Calculated properties

Crystal  Space group  System  Theory  Result
monoclinic CuCl₃  C2/m, #12  uniaxial [001] strain of -3.6%, laterally clamped  r2SCAN+D3(BJ)  magnetic moment per atom 0.00 μB/atom
monoclinic Ba₃Rh₆ZnCd₂  C2/m, #12  -  r²SCAN  volume per atom 24.9 Å³/atom